Calculated properties

Calculations on vacancy-compensated Y-doped Pca2₁ ZrO2, Y on 6.25% of cation sites and vacancies on 1.56% of O sites ((001) film, +2% biaxial strain, Zr30Y2O63 SQS cell, single domain, axis 1 = long axis, axis 3 ∥ P (fluorite reference)) with DFT (PBEsol) (remark: not checked against measurements) yield an e33 of -1.98 C m⁻², an e31 of -2.51 C m⁻², an e32 of -1.95 C m⁻², an e15 of -0.49 C m⁻² and an e24 of 0.57 C m⁻².
With hybrid DFT (HSE06), we obtain for vacancy-compensated Fe-doped Pca2₁ Hf0.5Zr0.5O2, Fe on 6.25% of cation sites and vacancies on 1.56% of O sites (zero external stress, one Hf15Zr15Fe2O63 SQS supercell, one domain, index 1 for the long axis and 3 for the polar axis, pointing along P relative to fluorite) (remark: not checked against measurements) an e33 of -1.47 C m⁻², an e31 of -2.28 C m⁻², an e32 of -1.72 C m⁻², an e15 of -0.35 C m⁻² and an e24 of 0.58 C m⁻².
Calculations on wurtzite AlN with Lu on 33.3% of the cation sites ((0001) film at +3% biaxial strain, one quasi-random Al32Lu16N48 cell, single domain) with DFT-LDA (remark: not checked against measurements) yield an e33 of 3.25 C m⁻², an e31 of -0.75 C m⁻², an e15 of -0.13 C m⁻² and an e31,f of -3.20 C m⁻².
Calculations on vacancy-compensated La-doped Pca2₁ Hf0.5Zr0.5O2, La on 18.8% of cation sites and vacancies on 4.69% of O sites (zero external stress, one Hf13Zr13La6O61 SQS supercell, one domain, index 1 for the long axis and 3 for the polar axis, pointing along P relative to fluorite) with DFT (PBEsol) (remark: not checked against measurements; functionals disagree widely) yield an e33 of -0.41 C m⁻².